tetragonal FePdNi [I4mm], (100) slab, 6.5 Å film by HSE06 => theoretical band gap 0.00 eV
HfZrCuSi4, (001) slab, about 7 Å thick (on the ordered crystal's own axes) by HSE06 => theoretical band gap 0.00 eV
rhombohedral SrTiF6 [R-3m], (11-20) slab, 3.6 Å film by HISS => theoretical band gap 8.03 eV
trigonal Sr2CaAg3 [P-3m1] by r2SCAN => theoretical band gap 0.00 eV
monoclinic ordered InSe0.5S0.5 [P2/m], (100) slab, 13.9 Å film by HSE03+SOC => theoretical band gap 0.00 eV
monoclinic Li3AgCu2P2S8 [C2] by sX-LDA => theoretical band gap 2.96 eV
BeZn3Se4 [R3m], (11-20) surface, 3.9 Å film by HISS => theoretical band gap 4.13 eV
monoclinic Ag2HgGeSSe3 [Cm] by HSE06 => theoretical band gap 0.69 eV